Simulation summary

Task: estimate the HSEsol result for Li4RaBaTe4 (space group Cmmm).
Answer: magnetic moment 0.00 μB/atom

Task: estimate the DFT (r2SCAN) result for tetragonal titanium(III) oxyfluoride (space group P4/mmm).
Answer: formation energy -3.38 eV/atom